Computed values

compound	system	functional	remark	result
wurtzite CoO(0001) with 5.7 bridging OH per nm² (a model of cobalt's native oxide)	reaction HfCl4 → HfCl3* + Cl* at a full inhibitor layer of aniline (bound by aniline + OH* → C6H6N* + H2O; 3.6 per nm²), less one molecule per cell,, 1.40 nm² cell	r²SCAN+rVV10	-	Bader charge of the reacting Co atom at the transition state 1.22 e; Bader charge of the reacting O atom at the transition state -1.31 e; Bader charge of the reacting Hf atom at the transition state 2.56 e; Bader charge of the reacting Cl atom at the transition state -0.69 e
clean Co(0001) surface	reaction WF6 → WF5* + F*, 0.84 nm² cell	r²SCAN+rVV10	-	Bader charge of the reacting Co atom at the transition state 0.25 e; Bader charge of the reacting W atom at the transition state 2.56 e; Bader charge of the reacting F atom at the transition state -0.71 e
Rh(111) clean surface	reaction Co(C5H5)(CO)* → Co(C5H5)* + CO* (further dissociation; following CoCp(CO)2 → Co(C5H5)(CO)* + CO*; the grafted Co is bonded to three Rh of the surface), 0.99 nm² cell	r²SCAN+rVV10	r2SCAN+rVV10's magnetism here may be an artefact	Bader charge of the reacting Co atom at the transition state 0.61 e; Bader charge of the reacting C atom at the transition state 0.94 e
clean Ru(0001) surface	reaction CoCp(CO)2 → Co(C5H5)(CO)* + CO* (CoCp(CO)2 = dicarbonyl(cyclopentadienyl)cobalt) at a full inhibitor layer of (dimethylamino)trimethylsilane (bound by SiMe3(NMe2) → SiC5H14N* + ½ H2; 1.9 per nm²), less one molecule per cell,, 1.57 nm² cell	r²SCAN+rVV10	-	Bader charge of the reacting Co atom at the transition state 0.56 e; Bader charge of the reacting C atom at the transition state 0.76 e